Calculated properties

Crystal & System & Theory & Remark & Result \\
\hline
gas-phase reaction SeHEt → SeH2 + C2H4 & - & PBE0-D3(BJ) & - & magnitude of the imaginary vibrational frequency at the first-order saddle point 927 cm⁻¹; breaking C-H bond length in the transition state 1.296 Å; breaking Se-C bond length in the transition state 2.720 Å; r‡(Se···H), forming 1.805 Å \\
gas-phase reaction SiCl3(O2CH) → SiHCl3 + CO2 & - & PBE0-D3(BJ) & - & magnitude of the imaginary vibrational frequency at the first-order saddle point 493 cm⁻¹; breaking C-H bond length in the transition state 1.446 Å; breaking Si-O bond length in the transition state 1.990 Å; r‡(Si···H), forming 1.624 Å \\
gas-phase reaction BiH2(SH) → BiH + H2S & - & PBE0-D3(BJ) & - & magnitude of the imaginary vibrational frequency at the first-order saddle point 769 cm⁻¹; breaking Bi-H bond length in the transition state 1.990 Å; breaking Bi-S bond length in the transition state 2.724 Å; r‡(S···H), forming 1.609 Å \\
the gas-phase reaction Ta(OtBu)5 + H2S → Ta(OtBu)4(SH) + tBuOH & - & PBE0-D3(BJ) & - & magnitude of the imaginary vibrational frequency at the first-order saddle point 655 cm⁻¹; breaking S-H bond length in the transition state 1.511 Å; breaking Ta-O bond length in the transition state 2.082 Å; r‡(O···H), forming 1.373 Å; r‡(Ta···S), forming 2.849 Å \\
gas-phase reaction GeCl3(OMe) → GeHCl3 + HCHO & - & PBE0-D3(BJ) & - & magnitude of the imaginary vibrational frequency at the first-order saddle point 644 cm⁻¹; breaking C-H bond length in the transition state 1.487 Å; breaking Ge-O bond length in the transition state 2.106 Å; r‡(Ge···H), forming 1.663 Å \\
gas-phase reaction Al(iPr)3 + HF → Al(iPr)2F + C3H8 & - & PBE0-D3(BJ) & - & magnitude of the imaginary vibrational frequency at the first-order saddle point 250 cm⁻¹; breaking F-H bond length in the transition state 1.010 Å; breaking Al-C bond length in the transition state 2.069 Å; r‡(C···H), forming 1.700 Å; r‡(Al···F), forming 2.051 Å \\
gas-phase reaction AsMe3 + H2O → AsMe2(OH) + CH4 & - & PBE0-D3(BJ) & - & magnitude of the imaginary vibrational frequency at the first-order saddle point 790 cm⁻¹; breaking O-H bond length in the transition state 1.082 Å; breaking As-C bond length in the transition state 2.507 Å; r‡(C···H), forming 1.558 Å; r‡(As···O), forming 2.155 Å \\
gas-phase reaction ZnH2 + HF → ZnHF + H2 & - & PBE0-D3(BJ) & - & magnitude of the imaginary vibrational frequency at the first-order saddle point 985 cm⁻¹; breaking F-H bond length in the transition state 1.216 Å; breaking Zn-H bond length in the transition state 1.750 Å; H-H distance of the forming bond at the TS 0.993 Å; r‡(Zn···F), forming 2.011 Å \\
gas-phase reaction TeBr2 + NH3 → TeBr(NH2) + HBr & - & PBE0-D3(BJ) & - & magnitude of the imaginary vibrational frequency at the first-order saddle point 138 cm⁻¹; breaking N-H bond length in the transition state 1.063 Å; breaking Te-Br bond length in the transition state 3.261 Å; r‡(Br···H), forming 2.038 Å; r‡(Te···N), forming 2.206 Å \\
gas-phase reaction W(NEtMe)6 + NH3 → W(NH2)(NEtMe)5 + HNEtMe & - & PBE0-D3(BJ) & - & magnitude of the imaginary vibrational frequency at the first-order saddle point 121 cm⁻¹; breaking N-H bond length in the transition state 1.039 Å; breaking W-N bond length in the transition state 2.763 Å; r‡(N···H), forming 1.696 Å; r‡(W···N), forming 2.261 Å \\
gas-phase reaction SEt2 → SHEt + C2H4 & - & PBE0-D3(BJ) & - & magnitude of the imaginary vibrational frequency at the first-order saddle point 1025 cm⁻¹; breaking C-H bond length in the transition state 1.324 Å; breaking S-C bond length in the transition state 2.525 Å; r‡(S···H), forming 1.677 Å \\
gas-phase reaction GaH2(OMe) → GaH + MeOH & - & PBE0-D3(BJ) & - & magnitude of the imaginary vibrational frequency at the first-order saddle point 1425 cm⁻¹; breaking Ga-H bond length in the transition state 1.635 Å; breaking Ga-O bond length in the transition state 1.983 Å; r‡(O···H), forming 1.403 Å \\
gas-phase reaction Ga(tBu)Cl2 → GaHCl2 + Me2C=CH2 & - & PBE0-D3(BJ) & - & magnitude of the imaginary vibrational frequency at the first-order saddle point 904 cm⁻¹; breaking C-H bond length in the transition state 1.661 Å; breaking Ga-C bond length in the transition state 2.091 Å; r‡(Ga···H), forming 1.668 Å \\
the gas-phase reaction Ni(acac)2 + HF → NiF(acac) + Hacac & acac: acetylacetonato & PBE0-D3(BJ) & a ground state's spin is unsure & magnitude of the imaginary vibrational frequency at the first-order saddle point 114 cm⁻¹; breaking F-H bond length in the transition state 1.000 Å; breaking Ni-O bond length in the transition state 2.326 Å; r‡(O···H), forming 1.419 Å; r‡(Ni···F), forming 2.090 Å \\
gas-phase reaction ZnH(NH2) → Zn + NH3 & - & PBE0-D3(BJ) & - & magnitude of the imaginary vibrational frequency at the first-order saddle point 1075 cm⁻¹; breaking Zn-H bond length in the transition state 1.631 Å; breaking Zn-N bond length in the transition state 1.974 Å; r‡(N···H), forming 1.803 Å \\
gas-phase reaction SiH3Cl + HF → SiH2FCl + H2 & - & PBE0-D3(BJ) & - & magnitude of the imaginary vibrational frequency at the first-order saddle point 1048 cm⁻¹; breaking F-H bond length in the transition state 1.228 Å; breaking Si-H bond length in the transition state 1.673 Å; H-H distance of the forming bond at the TS 0.961 Å; r‡(Si···F), forming 1.912 Å \\